indium phosphate(100) in I-4, No. 82, 7.8 Å thick film / BEEF-vdW / conduction band minimum below the vacuum level: 5.15 eV
AlB2N3, 2D sheet / PBEsol / conduction band minimum below the vacuum level: 1.63 eV
Cd4AsSe2I(100) in I-42m, No. 121, 12.4 Å thick film / LDA / conduction band minimum below the vacuum level: 4.36 eV
MgGa2GeO6(010) in C2/c, No. 15, 10.4 Å thick film / HSEsol / conduction band minimum below the vacuum level: 5.09 eV
Ag2InGaTe4(100) in I-42m, No. 121, 6.3 Å thick film / HSE06 / conduction band minimum below the vacuum level: 3.63 eV
HBiSe2O6, 2D sheet / optB86b-vdW (remark: doubtful) / conduction band minimum below the vacuum level: 2.41 eV
BeAg2SnS4(100) in I-4, No. 82, 11.3 Å thick film / HSE06 / conduction band minimum below the vacuum level: 3.55 eV
SnS2 in I-42d, (110) surface, 8.1 Å film / MS0 / conduction band minimum below the vacuum level: 4.78 eV [experimental value: SnS2 (P-3m1): electron affinity = 4.2 eV]
K2CaBr4(100) in C2/m, No. 12, 6.1 Å thick film / PBEsol / conduction band minimum below the vacuum level: 1.71 eV
SrCaNF(11-20) in R3m, No. 160, 7.2 Å thick film / PBEsol / conduction band minimum below the vacuum level: 1.77 eV
Rb2TiCl4Br2(101) in I4/mmm, No. 139, 11.7 Å thick film / MGGAC / conduction band minimum below the vacuum level: 4.60 eV
MgPbS2(11-20) in R-3m, No. 166, 5.8 Å thick film / PBEsol / conduction band minimum below the vacuum level: 4.01 eV